- Li2MgHgBi2 (space group P-4m2): SOGGA (remark: without LO-TO splitting) highest zone-center phonon frequency 291 cm⁻¹